First-principles data

According to r2SCAN+rVV10, rocksalt SnAs (No. 225) has a B of 76 GPa, a G of 44 GPa and a tensile modulus of 110 GPa.